HfZr2TiO8 [Imm2] by HSE06 hybrid DFT (remark: doubtful: it includes the strain energy of another functional's geometry) -> mixing energy relative to Hf3TiO8 and Zr3TiO8 in the Immm structure -0.390 meV/atom